crystal, space group, functional, result
Li₃Cd₂Cl₇, Cmc2₁, DFT (r2SCAN), first-neighbor distance r(Li–Cl) 2.41 angstrom; first-neighbor distance r(Cd–Cl) 2.57 angstrom
Ag₂Nb₄O₇(SeO₃)₄, P1̄, DFT (r2SCAN), first-neighbor distance r(Se–O) 1.67 angstrom; first-neighbor distance r(Nb–O) 1.80 angstrom; first-neighbor distance r(Ag–O) 2.37 angstrom
Pt₂CuSi₄, R3̄m, DFT (r2SCAN), first-neighbor distance r(Pt–Si) 2.41 angstrom; first-neighbor distance r(Pt–Cu) 2.50 angstrom; first-neighbor distance r(Cu–Si) 2.56 angstrom
4H-BaMnO₂, -, r2SCAN+U, first-neighbor distance r(Mn–O) 1.96 angstrom; first-neighbor distance r(Ba–O) 2.62 angstrom
Hf4GaAsN2, P-6m2, DFT (r2SCAN), first-neighbor distance r(Hf–N) 2.26 angstrom; first-neighbor distance r(Hf–As) 2.67 angstrom; first-neighbor distance r(Hf–Ga) 2.88 angstrom
NiVTe₄, C2/m, r2SCAN+rVV10, first-neighbor distance r(Ni–Te) 2.57 angstrom; first-neighbor distance r(V–Te) 2.69 angstrom
HgMn₃Cl₈, R3̄m, r2SCAN+U+rVV10, first-neighbor distance r(Mn–Cl) 2.55 angstrom; first-neighbor distance r(Hg–Cl) 2.66 angstrom
NaLiU₂S₅, I4/m, DFT (r2SCAN), first-neighbor distance r(Li–S) 2.33 angstrom; first-neighbor distance r(U–S) 2.68 angstrom; first-neighbor distance r(Na–S) 3.11 angstrom
TlPdBr3, C2/c, r2SCAN+rVV10, first-neighbor distance r(Pd–Br) 2.45 angstrom; first-neighbor distance r(Tl–Br) 3.29 angstrom
TlAgPaTe₃, Cmcm, r2SCAN+rVV10, first-neighbor distance r(Ag–Te) 2.78 angstrom; first-neighbor distance r(Pa–Te) 3.11 angstrom; first-neighbor distance r(Tl–Te) 3.48 angstrom
CuCr₂O₅, C2/c, r2SCAN+U, first-neighbor distance r(Cr–O) 1.80 angstrom; first-neighbor distance r(Cu–O) 1.80 angstrom
RbAg2Br3, Cmcm, r2SCAN+rVV10, first-neighbor distance r(Ag–Br) 2.65 angstrom; first-neighbor distance r(Rb–Br) 3.56 angstrom
Pd2AuSi4, R-3m, DFT (r2SCAN), first-neighbor distance r(Pd–Si) 2.43 angstrom; first-neighbor distance r(Au–Si) 2.65 angstrom
MnRuIrGe, F4̄3m, DFT (r2SCAN), first-neighbor distance r(Mn–Ir) 2.61 angstrom; first-neighbor distance r(Mn–Ru) 2.61 angstrom; first-neighbor distance r(Ru–Ge) 2.61 angstrom
AgNiF3, R-3, r2SCAN+U, first-neighbor distance r(Ni–F) 2.00 angstrom; first-neighbor distance r(Ag–F) 2.38 angstrom
ScMnNiP₂, I4̄m2, DFT (r2SCAN), distance between nearest phosphorus atoms 2.24 angstrom; first-neighbor distance r(Mn–P) 2.28 angstrom; first-neighbor distance r(Ni–P) 2.28 angstrom; first-neighbor distance r(Sc–P) 2.87 angstrom
C₅H₅BrCuIN₂, P2₁/c, r2SCAN+rVV10, first-neighbor distance r(N–H) 1.01 angstrom; first-neighbor distance r(C–H) 1.08 angstrom; first-neighbor distance r(C–N) 1.35 angstrom; distance between nearest carbon atoms 1.38 angstrom; first-neighbor distance r(C–Br) 1.90 angstrom; first-neighbor distance r(Cu–N) 2.03 angstrom
NaAg₂AcCl₆, R3, r2SCAN+rVV10, first-neighbor distance r(Ag–Cl) 2.67 angstrom; first-neighbor distance r(Na–Cl) 2.75 angstrom; first-neighbor distance r(Ac–Cl) 2.87 angstrom
Mg₂HfS₄, P4₁22, DFT (r2SCAN), first-neighbor distance r(Mg–S) 2.43 angstrom; first-neighbor distance r(Hf–S) 2.49 angstrom
La3YP4, P2/c, r2SCAN+rVV10, first-neighbor distance r(Y–P) 2.91 angstrom; first-neighbor distance r(La–P) 2.97 angstrom
Fe₃Pd₃Pt₂, Cmmm, DFT (r2SCAN), first-neighbor distance r(Fe–Pd) 2.62 angstrom; first-neighbor distance r(Fe–Pt) 2.68 angstrom
Au2Bi3, P21/m, r2SCAN+rVV10, first-neighbor distance r(Au–Bi) 2.81 angstrom
Cs4P3, Cmcm, r2SCAN+rVV10, distance between nearest phosphorus atoms 2.18 angstrom; first-neighbor distance r(Cs–P) 3.58 angstrom
MgCoP₂O₇ (magnesium cobalt diphosphate), P1̄, r2SCAN+U, first-neighbor distance r(P–O) 1.50 angstrom; first-neighbor distance r(Co–O) 1.96 angstrom; first-neighbor distance r(Mg–O) 2.00 angstrom
NbMoRhPt, Pmmm, DFT (r2SCAN), first-neighbor distance r(Nb–Mo) 2.77 angstrom; first-neighbor distance r(Rh–Pt) 2.77 angstrom
Na₂TlSn₂Cl₇, Imm2, r2SCAN+rVV10, first-neighbor distance r(Sn–Cl) 2.56 angstrom; first-neighbor distance r(Na–Cl) 2.79 angstrom; first-neighbor distance r(Tl–Cl) 3.22 angstrom
C₁₃H₆Br₂ClN₂O₃Re, P1̄, r2SCAN+rVV10, first-neighbor distance r(C–H) 1.08 angstrom; first-neighbor distance r(C–O) 1.16 angstrom; first-neighbor distance r(C–N) 1.34 angstrom; distance between nearest carbon atoms 1.38 angstrom; first-neighbor distance r(C–Br) 1.88 angstrom; first-neighbor distance r(Re–C) 1.90 angstrom
Fe2Co3Si, Cmmm, DFT (r2SCAN), first-neighbor distance r(Co–Si) 2.43 angstrom; first-neighbor distance r(Fe–Co) 2.44 angstrom
Mg₂Ag₄Sn, Immm, DFT (r2SCAN), first-neighbor distance r(Mg–Ag) 2.84 angstrom; distance between nearest silver atoms 2.87 angstrom; first-neighbor distance r(Ag–Sn) 2.94 angstrom
Fe₄O₃F₅, Imm2, r2SCAN+U, first-neighbor distance r(Fe–O) 1.88 angstrom; first-neighbor distance r(Fe–F) 2.01 angstrom
CsAgTcF₆, P3̄1c, DFT (r2SCAN), first-neighbor distance r(Tc–F) 1.95 angstrom; first-neighbor distance r(Ag–F) 2.47 angstrom; first-neighbor distance r(Cs–F) 3.00 angstrom
Zr₈C₃As₂N₃, P3̄m1, DFT (r2SCAN), first-neighbor distance r(Zr–C) 2.28 angstrom; first-neighbor distance r(Zr–N) 2.31 angstrom; first-neighbor distance r(Zr–As) 2.72 angstrom